Relaxed structures from a DFT study of the aqueous oxidation of the Si-Sb bond of SiF3-SbH2 (a cluster model of antimony-doped silicon) by HO2⁻; 3 further explicit waters, multistep oxidation

They can include metastable forms and fragments. Learned potentials proposed many of the starting structures.

The reactants' complex (3 F, 9 H, 5 O, 1 Sb and 1 Si atoms, charge -1, singlet), relaxed in B3LYP-D4 in a continuum of water:
19
pbc="F F F"
F -1.982 -0.123 -0.067
Si -1.631 0.617 -1.45
F -2.783 1.743 -1.559
F -2.046 -0.459 -2.576
Sb 0.703 1.661 -1.67
O 2.274 -0.361 1.012
O 0.845 -0.298 0.709
O -0.261 -1.773 2.62
O 0.403 -2.293 -0.96
O -0.031 1.849 1.976
H 1.275 0.202 -2.36
H 0.184 2.216 -3.227
H 2.668 0.183 0.308
H -0.524 -1.149 3.312
H 0.165 -1.203 1.912
H -0.178 -2.894 -0.472
H 0.576 -1.536 -0.32
H 0.311 1.045 1.477
H 0.032 2.572 1.335

The products' complex (3 F, 9 H, 5 O, 1 Sb and 1 Si atoms, charge -1, singlet), relaxed in B3LYP-D4 in a continuum of water:
19
pbc="F F F"
F -0.179 1.243 -1.43
Si -1.015 1.36 0.063
F -1.973 1.529 1.497
F -1.526 2.857 -0.393
Sb 0.579 1.443 2.948
O -0.849 -2.419 -1.119
O 0.387 1.232 0.917
O 2.466 -0.322 -0.01
O 1.117 -0.963 -2.461
O -1.922 0.017 -0.384
H 0.012 -0.151 3.287
H 2.2 0.86 2.849
H -1.241 -1.561 -0.827
H 2.14 -0.629 -0.881
H 0.498 -1.618 -2.066
H -0.49 -2.815 -0.311
H 1.733 0.251 0.318
H -2.613 -0.199 0.26
H 0.676 -0.114 -2.258

An intermediate (3 F, 9 H, 5 O, 1 Sb and 1 Si atoms, charge -1, singlet), relaxed in B3LYP-D4 in a continuum of water:
19
pbc="F F F"
F 0.183 3.046 -2.056
Si -0.275 1.496 -1.517
F 1.314 1.032 -1.51
F -0.902 1.131 -2.994
Sb -1.478 2.657 0.508
O -0.398 -1.255 -1.491
O -0.81 -0.029 -0.795
O 2.108 -1.529 -0.474
O 1.648 -1.65 2.228
O -0.897 -0.769 1.839
H -2.833 1.606 0.546
H -2.297 3.737 -0.55
H -0.899 -0.486 0.891
H 0.503 -1.425 -1.101
H 2.286 -0.591 -0.654
H 2.011 -1.586 0.509
H 1.639 -2.563 2.553
H -1.597 -1.435 1.906
H 0.694 -1.387 2.161

An intermediate (3 F, 9 H, 5 O, 1 Sb and 1 Si atoms, charge -1, singlet), relaxed in B3LYP-D4 in a continuum of water:
19
pbc="F F F"
F -0.471 2.481 -1.73
Si 0.29 1.586 -0.516
F 1.146 2.933 0.033
F 1.545 1.115 -1.548
Sb -1.793 1.987 1.13
O 2.319 0.106 0.713
O 0.897 0.516 0.776
O -0.652 0.002 -1.391
O 0.238 -2.437 -0.891
O 0.013 -1.833 1.755
H -2.983 1.536 -0.035
H -1.872 0.422 1.838
H 0.247 -0.913 1.467
H 2.5 0.162 -0.247
H -1.593 -0.039 -1.152
H 1.181 -2.546 -1.091
H -0.277 -0.915 -1.21
H 0.186 -2.386 0.097
H -0.923 -1.778 2.002
